{"formula": "Mo(110)/rutile-structured TiO2(110) interface", "xc": "r2SCAN+rVV10", "spacing [Å]": 1.37}
{"formula": "Ta3AlC2(0001) [P63/mmc] with a Ta2C(0001) [P-3m1] overlayer", "xc": "r2SCAN+rVV10", "work of separation [J/m²]": 6.87, "shortest distance across [Å]": 2.99, "contact potential [eV]": -0.03}
{"formula": "GeS(100) [Pnma] with a TaRuSb(110) [F-43m] overlayer", "xc": "r2SCAN+rVV10 with HSE06 band edges", "valence offset (film less substrate) [eV]": 0.55, "conduction offset (film less substrate) [eV]": 0.11}
{"formula": "PdGe contact to InAlAs2(001)", "xc": "r2SCAN with HSE06 band edges", "remark": "this method failed a lab check: a barrier's change between two contacts on one III–V crystal; this method failed a lab check: a barrier's change between two nitrides or other such compounds on Si or Ge", "electron barrier [eV]": 0.63, "hole barrier [eV]": 0.73}
{"formula": "Ca2SiO4(010) [Pnma] with a PdCu3(110) [Pm-3m] overlayer", "xc": "r2SCAN+rVV10", "remark": "this method failed a lab check: work of separation", "work of separation [J/m²]": 1.24}
{"formula": "a-Ba0.5Ta0.5O1.27N0.32 on 4H-SiC", "xc": "r2SCAN meta-GGA", "remark": "a learned potential made the glass", "insulator density [g/cm³]": 6.151, "insulator's optical permittivity": 3.596}
{"formula": "bilayer with MoSeTe on top of PtTeSe", "xc": "r2SCAN+rVV10", "binding energy [meV/Å²]": 16.59, "spacing [Å]": 3.622, "interface dipole [eV]": -0.309}
{"formula": "SrBi2Ta2O9(100) [Cmc21] with a CaF2(110) [Fm-3m] overlayer", "xc": "r2SCAN+rVV10 with HSE06 band edges", "valence offset (film less substrate) [eV]": -2.53, "conduction offset (film less substrate) [eV]": 3.23}